Computed values

Co2 O24 P6 Ti3 W1 in #146 / r²SCAN+U / tungsten electric field gradient (V_zz): 7.55 ×10²¹ V/m² / η_Q(W): 0.09
lithium yttrium chromium oxide (LiYCr₂O₈) in #119 / DFT (r2SCAN) / lithium electric field gradient (V_zz): 0.073 ×10²¹ V/m² / η_Q(Li): 0.00 / modulus of the lithium nuclear quadrupole coupling e²Qq/h: 0.071 MHz / highest NQR transition frequency for Li: 0.035 MHz / yttrium electric field gradient (V_zz): 3.85 ×10²¹ V/m² / η_Q(Y): 0.00
Cu6 Ge1 Mo1 S8 in #186 / DFT (r2SCAN) / germanium electric field gradient (V_zz): -0.25 ×10²¹ V/m² / η_Q(Ge): 0.00 / modulus of the germanium nuclear quadrupole coupling e²Qq/h: 1.20 MHz / highest NQR transition frequency for Ge: 0.200 MHz / molybdenum electric field gradient (V_zz): 0.88 ×10²¹ V/m² / η_Q(Mo): 0.00
scandium zirconium nitride (Sc₅ZrN₄) in #12 / DFT (r2SCAN) / zirconium electric field gradient (V_zz): -1.39 ×10²¹ V/m² / η_Q(Zr): 0.09 / modulus of the zirconium nuclear quadrupole coupling e²Qq/h: 5.93 MHz / highest NQR transition frequency for Zr: 1.78 MHz
MoCo₄Ni₁₅ intermetallic in #123 / DFT (r2SCAN) / molybdenum electric field gradient (V_zz): 1.49 ×10²¹ V/m² / η_Q(Mo): 0.00 / modulus of the molybdenum nuclear quadrupole coupling e²Qq/h: 0.793 MHz / highest NQR transition frequency for Mo: 0.238 MHz
radium indium iodide (RaIn₂I₈) in #12 / r²SCAN+rVV10 / radium electric field gradient (V_zz): -14.6 ×10²¹ V/m² / η_Q(Ra): 0.56 / indium electric field gradient (V_zz): -4.96 ×10²¹ V/m² / η_Q(In): 0.48 / modulus of the indium nuclear quadrupole coupling e²Qq/h: 92.5 MHz / highest NQR transition frequency for In: 15.1 MHz
strontium bismuth aluminum sulfide (SrBiAlS₄) in #11 / r²SCAN+rVV10 / strontium electric field gradient (V_zz): -3.83 ×10²¹ V/m² / η_Q(Sr): 0.63 / modulus of the strontium nuclear quadrupole coupling e²Qq/h: 28.3 MHz / highest NQR transition frequency for Sr: 4.56 MHz / bismuth electric field gradient (V_zz): 29.6 ×10²¹ V/m² / η_Q(Bi): 0.28
Cu1 Li4 O18 P6 in #1 / r²SCAN+U / copper electric field gradient (V_zz): -18.5 ×10²¹ V/m² / η_Q(Cu): 0.13 / modulus of the copper nuclear quadrupole coupling e²Qq/h: 98.6 MHz / highest NQR transition frequency for Cu: 49.5 MHz
inverse spinel CuFe₂O₄ in #74 / r²SCAN+U / copper electric field gradient (V_zz): -18.5 ×10²¹ V/m² / η_Q(Cu): 0.04 / modulus of the copper nuclear quadrupole coupling e²Qq/h: 98.5 MHz / highest NQR transition frequency for Cu: 49.3 MHz
Ba2 N1 Ni1 Sb1 in #123 / r²SCAN+rVV10 / barium electric field gradient (V_zz): 20.0 ×10²¹ V/m² / η_Q(Ba): 0.04 / modulus of the barium nuclear quadrupole coupling e²Qq/h: 114 MHz / highest NQR transition frequency for Ba: 57.2 MHz / nickel electric field gradient (V_zz): -1.55 ×10²¹ V/m² / η_Q(Ni): 0.00
CoTaTe2 in P3m1 / r²SCAN+rVV10 / cobalt electric field gradient (V_zz): -0.65 ×10²¹ V/m² / η_Q(Co): 0.00 / modulus of the cobalt nuclear quadrupole coupling e²Qq/h: 6.58 MHz / highest NQR transition frequency for Co: 1.41 MHz / tantalum electric field gradient (V_zz): 10.5 ×10²¹ V/m² / η_Q(Ta): 0.00
ScPt₈ intermetallic in #139 / DFT (r2SCAN) / scandium electric field gradient (V_zz): -0.33 ×10²¹ V/m² / η_Q(Sc): 0.00 / modulus of the scandium nuclear quadrupole coupling e²Qq/h: 1.74 MHz / highest NQR transition frequency for Sc: 0.372 MHz
Ag₂InBi₂ intermetallic in #11 / r²SCAN+rVV10 / indium electric field gradient (V_zz): 13.3 ×10²¹ V/m² / η_Q(In): 0.00 / modulus of the indium nuclear quadrupole coupling e²Qq/h: 248 MHz / highest NQR transition frequency for In: 41.4 MHz
C28H22CuF12N8OP2 in C2 / r²SCAN+rVV10 / oxygen electric field gradient (V_zz): -15.7 ×10²¹ V/m² / η_Q(O): 0.64 / modulus of the oxygen nuclear quadrupole coupling e²Qq/h: 9.69 MHz / highest NQR transition frequency for O: 2.72 MHz
MgNi3In2 in P6/mmm / DFT (r2SCAN) / magnesium electric field gradient (V_zz): 3.32 ×10²¹ V/m² / η_Q(Mg): 0.00 / modulus of the magnesium nuclear quadrupole coupling e²Qq/h: 16.0 MHz / highest NQR transition frequency for Mg: 4.80 MHz / nickel electric field gradient (V_zz): -2.67 ×10²¹ V/m² / η_Q(Ni): 0.52
Sr2ICl3 in Amm2 / r²SCAN+rVV10 / iodine electric field gradient (V_zz): 12.5 ×10²¹ V/m² / η_Q(I): 0.76 / modulus of the iodine nuclear quadrupole coupling e²Qq/h: 208 MHz / highest NQR transition frequency for I: 57.2 MHz